Simulation summary

bare monoclinic HfO2(-111), one impact of a neutral 50 eV Ar atom, incident at 75° from the normal, on a line that passes 1.67 Å from Hf 0.9 Å below the top and 1.94 Å from O 0.4 Å below the top, slab at 0 K by r2SCAN molecular dynamics (remark: one trajectory, not a mean) → Ar projectile depth at deepest penetration (from the topmost host atom, positive downward) -0.91 Å, smallest projectile–Hf internuclear distance during the collision 1.95 Å, smallest projectile–O internuclear distance during the collision 2.09 Å, maximum recoil energy of any O target atom 0.70 eV, maximum recoil energy of any Hf target atom 0.63 eV
C diffusion along the coincident-site Rh(111)/TaN(0001) heterointerface (Ta-terminated, WC-type TaN), coincidence-site match of 16:13 surface cells, θ = 13.9°, TaN strain 1.5%, 1.5% by DFT (r2SCAN) (remark: this method missed its lab check; an idealized interface; metastable, as the host can rebuild around the defect) → energy of C in the substitutional position above its ground-state configuration there 1.88 eV
Ca,Nb-codoped polar orthorhombic HfO$_{2}$ (Pca2₁) with 6.25% Ca and 12.5% Nb on the cation sites, fully relaxed, one Hf$_{26}$Nb$_{4}$Ca$_{2}$O$_{64}$ special quasirandom structure (SQS), single-domain, x_1 along the long axis and x_3 along P, with P referenced to fluorite by DFT (r2SCAN) (remark: not checked against measurements; linear only in small strains) → piezoelectric strain constant d$_{33}$ -1.6 pm/V, piezoelectric strain constant d$_{31}$ -5.3 pm/V, piezoelectric strain constant d$_{32}$ -1.9 pm/V, piezoelectric strain constant d$_{15}$ -2.4 pm/V, piezoelectric strain constant d$_{24}$ 16.0 pm/V, d33,f (clamped film, along c) -3.67 pm/V
cubic molybdenum (space group Im$\bar{3}$m), Ti-F complex (substitutional Ti and off-center substitutional F on two Mo sites), separated by 3.38 Å, their lattice sites by 2.73 Å, no host atom adjacent to both, 5 Mo around F, 108-site supercell by DFT (r2SCAN) (remark: this method missed its lab check on indium's pairs in Cu and Ag; may include binding to the vacancy beside F) → E$_{bind}$ (> 0 attractive, < 0 repulsive) -0.181 eV
Mn-decorated Σ5(001) twist GB in fcc-Ir, Ir-site substitution, solute areal density 2.71 nm⁻² by DFT (r2SCAN) → d$_{min}$(Mn-Ir) 2.76 Å, Q$_{Bader}$ of solute Mn 1.04 e, Δδ$_{n}$ (normal expansion, relative to clean GB) 0.01 Å, Mn solute magnetic moment 3.84 μ_B
indium gallium oxide (amorphous, 1 In per 5 Ga), Ga atom (bonded to 4 O; 3.95 Å from the defect) at an O vacancy (charge 0; the missing O was bonded to 1 In and 2 Ga; nearest metals In at 1.8 Å, Ga at 1.8 Å, Ga at 3.0 Å, Ga at 3.1 Å and Ga at 3.5 Å) by DFT (r2SCAN) (remark: not checked against measurements; a learned potential made the glass; with the core hole its sign may differ) → ΔE$_{B}$(Ga 1s, initial state) with respect to the pristine-film Ga average 0.29 eV, Ga 1s binding energy shift in the initial-state approximation, relative to the same atom without the defect -0.19 eV
zinc-blende BP (space group F-43m), H on P's site, charge +2, H relaxed off the site, no free-carrier scattering by HSE06 (partly with r2SCAN force constants) + T-matrix and Boltzmann transport (remark: the same calculation in r2SCAN missed its lab check on dopants that give free carriers; rough, as it's largely extrapolated to long waves; from a small supercell, whose images affect the defect strongly) → lattice thermal conductivity at 300 K for a defect concentration of 1 × 10²¹ cm⁻³ 44.1 W m⁻¹ K⁻¹
unpassivated a-Al$_{2}$O$_{3}$, one impact of a neutral 35 eV Ar atom, target at 0 K, bombarded at normal incidence, line of incidence 0.79 Å from O (0.6 Å below the surface) and 0.88 Å from Al (1.2 Å below), depth zero at the highest host atom, negative on the vacuum side by r2SCAN molecular dynamics (remark: one trajectory, not a mean; a learned potential made the glass) → projectile kinetic energy at 42.8 fs 1.51 eV, projectile kinetic energy at 66.4 fs 1.64 eV, projectile kinetic energy at 109.7 fs 1.94 eV, projectile kinetic energy at 130.4 fs 1.99 eV, projectile kinetic energy at 149.7 fs 2.01 eV, projectile kinetic energy at 191 fs 2.00 eV